DFT results

When HfPdAgAl intermetallic (No. 111) is calculated with DFT-r2SCAN, the density is 10.29 g/cm³, the mean distance to the nearest neighbour is 2.786 Å, the lattice constant a is 6.379 Å and the lattice constant c is 6.656 Å. We ran DFT-r2SCAN on RhTi$_{7}$ intermetallic (No. 225) and found that its density is 5.477 g/cm³, its mean distance to the nearest neighbour is 2.863 Å, its lattice constant a is 8.098 Å and its mean distance from the Rh site to its 12 nearest neighbours is 2.863 Å. We ran DFT-r2SCAN on Pd$_{2}$Ba$_{2}$SeS$_{3}$ (No. 2) and found that its density is 5.174 g/cm³, its mean distance to the nearest neighbour is 2.578 Å, its lattice constant a is 6.903 Å, its lattice constant b is 8.520 Å and its lattice constant c is 8.535 Å. When GdMgAsO (P4/nmm) is calculated with DFT-PBEsol, the density is 6.181 g/cm³, the mean distance to the nearest neighbour is 2.462 Å, the lattice constant a is 4.065 Å, the lattice constant c is 8.862 Å and the mean distance from the Mg site to its 8 nearest neighbours is 2.754 Å. We ran DFT-PBEsol on barium cadmium phosphide (Ba$_{3}$Cd$_{2}$P$_{4}$) (No. 12) and found that its density is 5.593 g/cm³, its mean distance to the nearest neighbour is 2.731 Å, its lattice constant a is 12.31 Å, its lattice constant b is 4.395 Å, its lattice constant c is 8.951 Å and its β of the conventional cell is 111.1 °. We ran DFT-r2SCAN on Ti$_{2}$Sc$_{2}$PSb (No. 107) and found that its density is 4.975 g/cm³, its mean distance to the nearest neighbour is 2.728 Å, its lattice constant a is 3.887 Å, its lattice constant c is 14.96 Å and its mean distance from the P site to its 9 nearest neighbours is 2.732 Å. When Ti$_{3}$V$_{3}$MoCo intermetallic (No. 146) is calculated with DFT-r2SCAN, the density is 6.540 g/cm³ and the mean distance to the nearest neighbour is 2.415 Å. When FeCoMnNi intermetallic (No. 10) is calculated with DFT-PBEsol (remark: not the ground state), the density is 9.158 g/cm³, the mean distance to the nearest neighbour is 2.438 Å, the lattice constant a is 4.247 Å, the lattice constant b is 2.438 Å, the lattice constant c is 4.249 Å and the β of the conventional cell is 109.7 °. We ran DFT-PBEsol on Co2Mn (I4/mcm) and found that its density is 8.869 g/cm³, its mean distance to the nearest neighbour is 2.201 Å, its lattice constant a is 5.536 Å, its lattice constant c is 4.223 Å and its mean distance from the Mn site to its 10 nearest neighbours is 2.322 Å. We ran DFT-r2SCAN on lanthanum zirconium nitride (La$_{4}$ZrN$_{5}$) (No. 87) and found that its density is 7.006 g/cm³, its mean distance to the nearest neighbour is 2.408 Å, its lattice constant a is 8.127 Å, its lattice constant c is 5.145 Å and its mean distance from the La site to its 6 nearest neighbours is 2.629 Å. When ScMnAu$_{2}$ intermetallic (No. 123) is calculated with DFT-PBEsol (remark: not the ground state), the density is 11.95 g/cm³, the mean distance to the nearest neighbour is 2.823 Å, the lattice constant a is 4.416 Å, the lattice constant c is 3.519 Å and the mean distance from the Au site to its 12 nearest neighbours is 2.923 Å. We ran DFT-r2SCAN on Mg2Al (Pnma) and found that its density is 2.064 g/cm³, its mean distance to the nearest neighbour is 2.908 Å, its lattice constant a is 7.625 Å, its lattice constant b is 3.055 Å, its lattice constant c is 10.45 Å and its shortest distance from Al to another atom is 2.874 Å. When Sn2GeTe6 (P-3m1) is calculated with r²SCAN+rVV10, the density is 6.599 g/cm³, the mean distance to the nearest neighbour is 2.968 Å, the lattice constant a is 4.225 Å, the lattice constant c is 17.51 Å and the mean distance from the Te site to its 3 nearest neighbours is 2.977 Å. We ran DFT-PBEsol on cubic TbRu4Au (F-43m) and found that its density is 13.04 g/cm³, its mean distance to the nearest neighbour is 2.714 Å, its lattice constant a is 7.288 Å and its mean distance from the Ru site to its 6 nearest neighbours is 2.577 Å. We ran DFT-r2SCAN on C$_{7}$Si (No. 115) and found that its density is 3.451 g/cm³, its mean distance to the nearest neighbour is 1.612 Å, its lattice constant a is 2.649 Å, its lattice constant c is 7.690 Å and its mean distance from the C site to its 4 nearest neighbours is 1.618 Å. When lead tin sulfide (Pb$_{2}$SnS$_{3}$) (No. 71) (initial space group Imm2) is calculated with DFT-PBEsol, the density is 6.970 g/cm³, the mean distance to the nearest neighbour is 2.900 Å, the lattice constant a is 4.131 Å, the lattice constant b is 5.850 Å, the lattice constant c is 12.41 Å and the shortest distance from Pb to another atom is 2.926 Å.